Calculated properties

baddeleyite-type HfO$_2$, copper interstitial defect (Cu$_\text{i}$), net spin 0 μB at charge +3 and 1 μB at charge +2; HISS (remark: such values missed their lab check); emission width at 0 K (electron capture at charge +3): 0.62 eV
beta-Si$_3$N$_4$, manganese on the silicon site (MnSi), net spin 3 μB at charge 0 and 4 μB at charge -1; DD-r2SCAN (remark: such values missed their lab check); emission width at 0 K (electron capture at charge 0): 0.64 eV; emission width at 0 K (hole capture at charge -1): 0.56 eV
Si, complex of substitutional gold and substitutional aluminum (AuSi–AlSi), net spin 1 μB at charge +1 and 2 μB at charge 0; HISS (remark: the spin is unsure; such values missed their lab check); emission width at 0 K (electron capture at charge +1): 0.10 eV
4H-SiC, complex of a vacancy on the carbon sublattice and magnesium on the silicon site (VC–MgSi), on the hexagonal site of Si and the quasi-cubic site of C, net spin 1 μB at charge +1 and 0 μB at charge 0; HSE06 hybrid DFT (remark: such values missed their lab check); emission width at 0 K (electron capture at charge +1): 0.42 eV